First-principles data

Nb$_{12}$MoAl$_{3}$ (space group Pmmm) | DFT-HSE06 | density of states within about 0.4 eV of the Fermi level: 0.751 states/eV per atom
Ge2Si (space group P-3m1) | DFT-PBEsol | theoretical widest gap near the Fermi level: 0.400 eV | theoretical gap between filled and empty levels: 0.400 eV
MoSiC$_{2}$ (space group P1), neutral vacancy on the Si sublattice (site 1 of 3), 24-atom simulation cell | DFT (LDA) | density of states within about 0.4 eV of the Fermi level: 0.451 states/eV per atom
YSc$_{2}$Ni$_{3}$ (space group P4/mmm) | DFT-r2SCAN | volume: 16.7 Å³/atom
LaAu10Ag2 (space group P-1), Pb substituting for Ag, 1 in 4 | DFT-HSE06 | density of states within about 0.4 eV of the Fermi level: 0.287 states/eV per atom
Au$_{3}$Ag$_{2}$Bi$_{3}$ (space group P6$_{3}$/mcm), substitutional Zn on the Ag site, 1/8 substitution | DFT-r2SCAN | lattice constant a: 8.544 Å | lattice constant c: 5.724 Å | mean distance from the doped site to its 8 nearest neighbours: 2.827 Å | change in volume per atom: -0.420 %
Cs$_{2}$AgVS$_{4}$(010) surface (space group Fddd), 10.5 Å thick | PET-OMAD-S+D3(BJ) (machine-learned potential) | surface energy: 0.45 J/m2
Ti3TaMo8 (space group Immm), (001) surface, 4.8 Å film | DFT-r2SCAN | mean distance to the nearest neighbour: 2.536 Å | distance between the film's outermost nuclei: 3.062 Å | shortest distance between two atoms: 2.426 Å
BaSr$_{2}$La$_{4}$O$_{9}$ (space group R3) | DFT-PBEsol | energy of mixing from Ba3La4O9 and Sr3La4O9 in the R3 structure: -1.424 meV/atom
L10 VIr (space group P4/mmm), substitutional Nb on the Ir site, 1/16 substitution | DFT-PBEsol | substitution energy: 1.05 eV
Zr$_{2}$AgAl$_{2}$(100) surface (space group P4/mbm), 6.6 Å thick | vdW-DF3-opt2 | density of states within about 0.2 eV of the Fermi level: 1.105 states/eV per atom
LiRuO$_{3}$(100) surface (space group Pnma), 10.3 Å thick | DFT-HSE06 | theoretical band gap: 0.00 eV
Ca$_{2}$Cu$_{2}$Ga(010) surface (space group C2/c), 5.6 Å thick | HSEsol | theoretical band gap: 0.00 eV
Cd$_{3}$PI$_{3}$ (space group Pm), substitutional Si on the P site, 1/4 substitution | r2SCAN+D3(BJ) | net spin moment of the cell: 1 μB | largest spin moment on one atom: 0.243 μB
Ti$_{3}$VCo$_{4}$ (space group P4/mmm) | DFT-PBEsol | net moment: 0.51 μB/atom
MgAu$_{3}$Cu (space group C2/c), neutral Au-on-Mg antisite, 30-atom supercell, elemental reference states | DFT-r2SCAN | defect formation energy: 1.34 eV